First-principles data

S vacancy with 2 F atoms added near the interface between amorphous Al₂O₃ and monolayer MoS₂, 1.5 Å into the monolayer MoS2 from interface 1; HISS (remark: one site in one model; includes a wider rearrangement of the stack; its depth differs with its charge; not checked against measurements); EB (positive = exothermic binding) from 2 atomic F, same charge 0 on both sides of the reaction: 7.71 eV; binding energy (positive if bound) relative to 2 free F atoms (Fermi level at the VBM of monolayer MoS2): 7.64 eV; binding energy (positive if bound) relative to 2 free F atoms (Fermi level at mid-gap of monolayer MoS2): 7.71 eV; binding energy (positive if bound) relative to 2 free F atoms (Fermi level at the CBM of monolayer MoS2): 7.48 eV
an O vacancy with added 2 F near the interface of monoclinic HfO2(001) on amorphous SiO2, 5.9 Å into the monoclinic HfO2 from interface 1; HISS (remark: one site in one model; its depth differs with its charge; not checked against measurements); binding energy (positive if bound) relative to 2 free F atoms (Fermi level at mid-gap of monoclinic HfO2): 9.42 eV; binding energy (positive if bound) relative to 2 free F atoms (Fermi level at the CBM of monoclinic HfO2): 11.47 eV
near-interface O vacancy complexed with 2 F atoms at a-Al₂O₃/β-Ga₂O₃(2̄01), 0.7 Å into the amorphous Al2O3 from interface 2; HISS (remark: one site in one model; includes a wider rearrangement of the stack; not checked against measurements); EB (positive = exothermic binding) from 2 atomic F, same charge +1 on both sides of the reaction: 8.62 eV; EB (positive = exothermic binding) from 2 atomic F, same charge 0 on both sides of the reaction: 11.61 eV; binding energy (positive if bound) relative to 2 free F atoms (Fermi level at the CBM of β-Ga2O3): 11.61 eV
O vacancy with added 2 F near the interface of SiO2 on Si0.75Ge0.25(001) strained to Si, 0.3 Å into the Si0.75Ge0.25 from interface 1; DFT-r2SCAN (remark: one site in one model; includes a wider rearrangement of the stack; not checked against measurements); EB (positive = exothermic binding) from 2 atomic F, same charge 0 on both sides of the reaction: 10.28 eV; binding energy w.r.t. 2 gas-phase F atoms (positive when bound), Fermi level at the valence band edge of Si₀.₇₅Ge₀.₂₅: 10.28 eV; E_bind (positive = bound) referenced to 2 F atoms in vacuum, EF = (E_VBM + E_CBM)/2 of Si₀.₇₅Ge₀.₂₅: 10.28 eV; binding energy vs. 2 free F atoms (bound if > 0), Fermi energy at the conduction-band minimum of Si₀.₇₅Ge₀.₂₅: 10.28 eV
S vacancy with 2 F atoms added near the interface between amorphous HfO₂ and monolayer WS₂, 1.5 Å into the monolayer WS2 from interface 1; r2SCAN+rVV10 (remark: one site in one model; includes a wider rearrangement of the stack; not checked against measurements); EB (positive = exothermic binding) from 2 atomic F, same charge 0 on both sides of the reaction: 7.96 eV; EB (positive = exothermic binding) from 2 atomic F, same charge -1 on both sides of the reaction: 8.04 eV; EB (positive = exothermic binding) from 2 atomic F, same charge -2 on both sides of the reaction: 8.27 eV; binding energy (positive if bound) relative to 2 free F atoms (Fermi level at the VBM of monolayer WS2): 7.96 eV; binding energy (positive if bound) relative to 2 free F atoms (Fermi level at mid-gap of monolayer WS2): 7.96 eV; binding energy (positive if bound) relative to 2 free F atoms (Fermi level at the CBM of monolayer WS2): 8.06 eV
O vacancy with added 2 F near the interface of SiO2 on the polar faces of 4H-SiC, 5.0 Å into the amorphous SiO2 from interface 1, the Si face, (0001), of 4H-SiC against SiO2; DFT-HSE06 (remark: one site in one model; not checked against measurements); EB (positive = exothermic binding) from 2 atomic F, same charge 0 on both sides of the reaction: 11.27 eV; binding energy (positive if bound) relative to 2 free F atoms (Fermi level at the VBM of 4H-SiC): 11.27 eV; binding energy (positive if bound) relative to 2 free F atoms (Fermi level at mid-gap of 4H-SiC): 11.27 eV; binding energy (positive if bound) relative to 2 free F atoms (Fermi level at the CBM of 4H-SiC): 11.27 eV
V_O–2F complex near the interface of a-HfO₂ on a-Al₂O₃, 0.1 Å into the amorphous Al2O3 from interface 1; HISS (remark: one site in one model; includes a wider rearrangement of the stack; its depth differs with its charge; not checked against measurements); EB (positive = exothermic binding) from 2 atomic F, same charge 0 on both sides of the reaction: 13.52 eV; Eb relative to 2 free F atoms (positive if bound), EF at the CBM of a-HfO₂: 12.58 eV
O vacancy with added 2 F near the interface of Al-doped HfO2/SiO2 on Si(001), 0.5 Å into the amorphous SiO2 from interface 2, the first interface of SiO2 with HfO2; HISS (remark: one site in one model; not checked against measurements); EB (positive = exothermic binding) from 2 atomic F, same charge 0 on both sides of the reaction: 10.32 eV; binding energy vs. 2 free F atoms (bound if > 0), Fermi energy at the valence-band maximum of Si: 10.32 eV; binding energy relative to 2 free F atoms (positive if bound), Fermi level at mid-gap of Si: 10.32 eV; energy released on binding 2 free F atoms, EF = E_CBM of Si: 10.32 eV
normal As-As bond with 2 extra F atoms near the Al₂O₃/GaAs(001) interface with As termination, 1.0 Å into the GaAs from interface 1, the upper As-terminated (001) face of GaAs against Al2O3; HISS (remark: one site in one model; not checked against measurements); EB (positive = exothermic binding) from 2 atomic F, same charge 0 on both sides of the reaction: 8.67 eV
an O vacancy with added 2 F near the interface of orthorhombic Hf0.5Zr0.5O2(100) on amorphous Al2O3, 0.7 Å into the amorphous Al2O3 from interface 1; DFT-r2SCAN (remark: one site in one model; a lower structure may be missing; not checked against measurements); binding energy (positive if bound) relative to 2 free F atoms (Fermi level at the VBM of orthorhombic Hf0.5Zr0.5O2): 5.79 eV; binding energy (positive if bound) relative to 2 free F atoms (Fermi level at mid-gap of orthorhombic Hf0.5Zr0.5O2): 9.65 eV
O vacancy with 2 F atoms added near the interface between amorphous HfO₂ and monolayer MoS₂, 1.1 Å into the amorphous HfO2 from interface 1; r2SCAN+rVV10 (remark: one site in one model; the defect moves or rebonds away from this site; a lower structure may be missing; not checked against measurements); binding energy (positive if bound) relative to 2 free F atoms (Fermi level at the VBM of monolayer MoS2): 6.89 eV; binding energy (positive if bound) relative to 2 free F atoms (Fermi level at mid-gap of monolayer MoS2): 8.62 eV; binding energy (positive if bound) relative to 2 free F atoms (Fermi level at the CBM of monolayer MoS2): 10.35 eV